Q: What does r2SCAN give for tin(IV) selenite (Sn(SeO3)2) [P21/c]?
A: The effective mass of electrons at an angle of 17° to the normal of the (100) plane is 0.61 m0, the b-axis electron effective mass is 1.0 m0 and the effective mass of electrons at an angle of 17° to the crystallographic c axis is 2.3 m0.